Task: estimate the r2SCAN-L result for Cd3HgSb4As4 (R3m, No. 160) (ε_biax = +1.5% in the (0001) plane).
Answer: cell volume per atom 27.6 Å³ per atom